| Formula | Symmetry | Case | Theory | r²SCAN adsorption energy of CO [eV] |
|---|---|---|---|---|
| (101) L10 CoPt surface | P4/mmm | - | r2SCAN meta-GGA | -1.67 |
| (110) Heusler Co<sub>2</sub>GaTi surface | - | - | r2SCAN meta-GGA | -2.219 |
| (11-20) Ga<sub>2</sub>Ni<sub>2</sub>Si surface | P-3m1 | slab: large | r2SCAN meta-GGA | -1.171 |
| MnPd5 | P-62m | (0001) surface | r2SCAN meta-GGA | -2.129 |
| (01-12) N<sub>3</sub>Sn<sub>2</sub>Ti<sub>5</sub> surface | R-3m | slab: large | r2SCAN meta-GGA | -1.407 |
| (211) As<sub>2</sub>Ni<sub>4</sub>Zr surface | P4<sub>2</sub>/mnm | - | r2SCAN meta-GGA | -2.201 |
| (11-21) B<sub>6</sub>Hf<sub>2</sub>Ta surface | P6/mmm | - | r2SCAN meta-GGA | -1.50 |
| (100) Hg<sub>3</sub>KPd<sub>2</sub> surface | Cmcm | - | r2SCAN meta-GGA | -1.01 |